First-principles data

At the harmonic transition-state theory on RPBE//rev-vdW-DF2 level, the reaction Ni(Me-amd)2* + H* → Ni(Me-amd)* + HMe-amd* on Ni/Si-terminated NiSi(111) (HMe-amd: N,N'-dimethylacetamidine, Me-amd: N,N'-dimethylacetamidinate) shows a log10 of the forward rate constant in s⁻¹ (200 °C, per site at unit coverages) of -1.6, a log10 of the forward rate constant in s⁻¹ (300 °C, per site at unit coverages) of 1.1, a log10 of the forward rate constant in s⁻¹ (400 °C, per site at unit coverages) of 3.1 and a log10 of the backward rate constant in s⁻¹ (300 °C, per site at unit coverages) of -7.9. At the harmonic transition-state theory on r2SCAN+rVV10//rev-vdW-DF2 level, the conversion of N2H4* and F* to NH2NH* and HF* on the mixed Mo–N termination of β-Mo2N(001) (remark: the same calculation in rev-vdW-DF2 missed its lab check on barriers; a lower minimum lies just before the saddle) shows a log10 of the forward rate constant in s⁻¹ (200 °C, per site at unit coverages) of 1.9, a log10 of the forward rate constant in s⁻¹ (300 °C, per site at unit coverages) of 3.8 and a log10 of the forward rate constant in s⁻¹ (400 °C, per site at unit coverages) of 5.2.